First-principles data

crystal; symmetry; case; functional; remark; result
Hf(NMe2)4 adsorbed on AlN(10-10), with one OH on each top Al and one H on each top N; -; coverage 1.08 per nm², reacted: split into HfC6H18N3 (on O) and C2H7N (with H from the surface, unbound), 1 Hf-N bond opened; r2SCAN+rVV10; "not checked against measurements; the surface is metastable, as it has a lower form; other products may be lower"; reactive adsorption energy E_ads vs. gas-phase adsorbate (more negative = stronger binding) -2.54 eV
wurtzite GaN; P63mc; Mn on Ga's site next to Sc on Ga's site, charge 0, spin 2, about Cs symmetry; DFT-HSE06; -; "combined contribution of all gallium atoms to the net spin magnetisation 0.10 electrons; combined contribution of all manganese atoms to the net spin magnetisation 3.79 electrons; combined contribution of all nitrogen atoms to the net spin magnetisation 0.10 electrons; combined contribution of all scandium atoms to the net spin magnetisation 0.01 electrons"
W (tungsten); Im-3m; ordered alloy formed by replacing 1 out of every 16 W atoms with Re, neutral W15Re cell of symmetry Pm-3m, in tension along [100], other stresses relaxed; DFT-r2SCAN; -; "lateral strain in the [010] direction at 1% elongation -0.3 %; lateral strain in the [010] direction at 2.5% elongation -0.7 %; lateral strain in the [010] direction at 5% elongation -1.3 %; lateral strain in the [010] direction at 7.5% elongation -2.0 %; lateral strain in the [010] direction at 10% elongation -2.8 %; lateral strain in the [010] direction at 12.5% elongation -3.6 %"
N6 Ta5; P6₃/mcm; rhodium dopant on a nitrogen site; RPBE on r2SCAN geometries; not checked against measurements; dissolution energy of Rh with bulk Rh and N₂ as reference states 3.07 eV
amorphous indium gallium zinc oxide with an atomic ratio of In:Ga:Zn = 1:2:1; -; "O atom (bonded to 2 Ga and 1 Zn; 3.68 Å from the defect) at interstitial H (charge +1; as a hydroxyl; nearest metals Ga at 2.5 Å, Ga at 2.5 Å, Zn at 2.9 Å, In at 3.0 Å and In at 4.0 Å)"; LAK on r2SCAN geometries; "such values missed their lab check; a learned potential made the glass; includes a lasting rearrangement of the glass"; ¹⁷O quadrupolar coupling constant C_Q 4.66 MHz
abstraction reaction SiCl(CH₃)₃ + CF₃ → SiCl(CH₂)(CH₃)₂ + CHF₃ in the gas phase; -; -; transition-state theory with Eckart tunneling on PBE0-D3(BJ)//ωB97X-D3(BJ); -; "log10 k at 100 °C (high-pressure limit, k in cm³ molecule⁻¹ s⁻¹) -17.0; log10 k at 200 °C (high-pressure limit, k in cm³ molecule⁻¹ s⁻¹) -16.5; log10 k at 300 °C (high-pressure limit, k in cm³ molecule⁻¹ s⁻¹) -16.1; log10 k at 400 °C (high-pressure limit, k in cm³ molecule⁻¹ s⁻¹) -15.7"
iodine transfer from SiBrI₂* to the Sc/Si-terminated ScSi(010) surface (c < a < b axis convention) to give SiBrI* and I*; -; -; harmonic transition-state theory on r2SCAN+rVV10//rev-vdW-DF2; "the same calculation in rev-vdW-DF2 missed its lab check on barriers; further bonds break past the saddle"; "log₁₀ of the forward rate constant kf (s⁻¹) at 200 °C 11.9; log₁₀ of the forward rate constant kf (s⁻¹) at 300 °C 11.9; log₁₀ of the forward rate constant kf (s⁻¹) at 400 °C 12.0; log10 of the reverse reaction rate per site in s⁻¹ at unit coverages and 300 °C 1.4"
cation-deficient wurtzite ZnO with 4.17% of cation sites vacant to compensate Sc on 8.33% of cation sites; -; stress-free, one quasi-random Zn42Sc4O48 cell, lowest unconstrained path found for polarization reversal in 48 formula units; DFT (LDA); not checked against measurements; energy barrier for polarization reversal 44.9 meV per formula unit